Simulation summary

## ZrTe₂/1L-MoTe₂ junction
r2SCAN+rVV10 results
W_ad (unrelaxed): 0.271 J/m^2
height of the monolayer above the substrate surface: 3.728 Å
contact work function: 5.039 eV
vacuum level shift on adding the 2D layer: -0.167 eV

## Ge(001) covered by Hf₅Ge₃
r2SCAN results
interfacial energy: 0.56 J/m^2

## ZnGeP₂(110) (I-42d)/AlP(110) (F-43m) heterointerface
HSE06 results
remark: not checked against measurements
ΔE_v (ZnGeP₂ relative to AlP): 0.66 eV
ΔE_c (ZnGeP₂ relative to AlP): 0.26 eV

## Ti5Si3 on Si(110), with segregated Pt
r2SCAN with HSE06 band edges results
remark: this method failed its lab check
n-type Schottky barrier: 0.71 eV
p-type Schottky barrier: 0.41 eV

## AlGaSb₂(110) covered by Ti₂N
r2SCAN with HSE06 band edges results
remark: this method failed its lab check
n-type Schottky barrier: 0.51 eV
p-type Schottky barrier: 0.34 eV

## crystalline WN/a-HfO₂ interface, with 2 interfacial O atoms per nm²
r2SCAN results
remark: a learned potential made the glass; this method failed its lab check
metal gate effective work function: 4.349 eV

## film of TiSb₂(110) (I4/mcm) on ZrSiO₄(110) (I4₁/amd)
r2SCAN+rVV10 results
remark: this method failed a lab check: work of separation
work of separation: 1.54 J/m^2

## Mg5Ga2 on Si(111)
r2SCAN results
interfacial energy: 0.54 J/m^2

## R-3m NaN3(11-20) on P-3m1 HfS2(0001)
r2SCAN+rVV10 with HSE06 band edges results
ΔE_v (NaN₃ relative to HfS₂): 0.78 eV
ΔE_c (NaN₃ relative to HfS₂): 4.17 eV

## Cu₃Au(111)–C54-type TiSi₂(111) interface
r2SCAN+rVV10 results
work of separation: 2.62 J/m^2
work of adhesion W_ad (at most 2γ_metal): 2.62 J/m^2
wetting angle: 53 degrees
interfacial spacing d: 1.50 Å

## monolayer SnS stacked on monolayer In2Se3-oct
r2SCAN+rVV10 with HSE06 band edges results
remark: unreliable, as it has next to no gap
ΔE_c (SnS relative to In₂Se₃-oct): 1.694 eV

## β-Ga₂O₃(010) covered by PtGe₂
r2SCAN with HSE06 band edges results
remark: this method failed its lab check
n-type Schottky barrier: 0.62 eV
p-type Schottky barrier: 3.57 eV

## film of BaF₂(111) (Fm-3m) on Pd(111) (Fm-3m)
r2SCAN+rVV10 results
remark: an idealized interface; this method failed its lab check
frozen-ion inverse interfacial capacitance: -0.5 m²/F
clamped-ion EOT penalty: -0.2 Å

## ScNiSb(110) (F-43m)/BaSe(100) (Fm-3m) heterointerface
r2SCAN+rVV10 with HSE06 band edges results
ΔE_v (ScNiSb relative to BaSe): 2.60 eV
ΔE_c (ScNiSb relative to BaSe): 0.30 eV

## AlSb(111)B (F-43m)/InAs(111)A (F-43m) heterointerface, lattice match 4
r2SCAN+rVV10 with dielectric-dependent hybrid r2SCAN band edges results
remark: not checked against measurements
ΔE_v (AlSb relative to InAs): 0.16 eV
ΔE_c (AlSb relative to InAs): 1.55 eV
observed: the interface of AlSb with InAs: conduction band offset 1.35 eV (AlSb's edge is the higher, InAs Gamma minimum to AlSb X minima); the interface of InAs with AlSb: valence band offset 0.11 eV (AlSb's edge is the higher, 300 K)

## MgGeP₂(110) (I-42d)/Si₃Ge(112) (P-4m2) [diamond structure (110)] heterointerface
r2SCAN+rVV10 with HSE06 band edges results
remark: not checked against measurements
ΔE_v (MgGeP₂ relative to Si₃Ge): -0.99 eV
ΔE_c (MgGeP₂ relative to Si₃Ge): 0.27 eV

## CuZn(110)–α-silicon nitride-type Si₃N₄(10−10) interface
r2SCAN+rVV10 results
interfacial spacing d: 1.72 Å

## a-Sc₀.₅Si₀.₅O₁.₅N₀.₁₇/GaN stack
dielectric-dependent PBE0 results
remark: a learned potential made the glass
computed E_g,ins: 6.576 eV

## film of LaAlO₃(110) (Pm-3m) on LiAlGe(110) (F-43m)
r2SCAN+rVV10 results
work of separation: 1.42 J/m^2
shortest interatomic distance across the interface: 1.80 Å
interface dipole Δ: -0.26 eV

## Cl as an interstitial at the interface of Ti(0001) on 4H-SiC(0001), 3.05×10¹⁴ per cm²
r2SCAN results
remark: a lone dopant may differ; an idealized interface; this method failed its lab check on Si and Ge
ΔSBH for electrons (doped − undoped): 0.02 eV

## ZnO(0001) covered by Ti₃Ga
r2SCAN with HSE06 band edges results
remark: this method failed its lab check
n-type Schottky barrier: -0.82 eV
p-type Schottky barrier: 3.32 eV

## amorphous Al0.6Y0.4O1.5 on GaN
dielectric-dependent PBE0 results
remark: a learned potential made the glass
computed E_g,ins: 6.634 eV

## Be in place of Al or Ga at the interface of Al0.25Ga0.75As on GaAs(001), 1.56×10¹⁴ per cm²
r2SCAN results
ΔE_seg (GaAs bulk → interface): 0.03 eV
ΔE_seg (Al₀.₂₅Ga₀.₇₅As bulk → interface): -0.05 eV
energy of partitioning from GaAs into Al₀.₂₅Ga₀.₇₅As: 0.08 eV

## Sb(0001)–TaB(101) interface
r2SCAN+rVV10 results
work of separation: 1.50 J/m^2
work of adhesion W_ad (at most 2γ_metal): 0.60 J/m^2
wetting angle: 0 degrees
interfacial spacing d: 1.88 Å